DFT results

| formula | functional | remark | result |
|---|---|---|---|
| Mo-for-W substitution in a freestanding 2H-phase WSe2 monolayer | rev-vdW-DF2 | a lower bound, as the guest's own compounds aren't counted; not checked against measurements | defect formation energy in the neutral charge state, W-rich limit, bulk bcc Mo as the Mo reservoir -0.38 eV; defect formation energy in the neutral charge state, Se-rich limit, bulk bcc Mo as the Mo reservoir -1.86 eV |
| in-plane S divacancy in free-standing monolayer 2H-MoS2 | hybrid DFT (HSE06) | not checked against measurements | neutral-defect formation energy with μ_S from α-S 5.77 eV; defect formation energy in the neutral charge state, Mo-rich limit 2.85 eV; defect formation energy in the neutral charge state, S-rich limit 5.77 eV |
| Cl on S's site beside Cl on S's site in the same plane in free-standing monolayer 2H-WS2 | hybrid DFT (HSE06) | a lower bound, as the guest's own compounds aren't counted; not checked against measurements | formation energy in charge state 0, W-rich conditions, with Cl in equilibrium with Cl2 gas 0.61 eV; formation energy in charge state 0, S-rich conditions, with Cl in equilibrium with Cl2 gas 3.35 eV |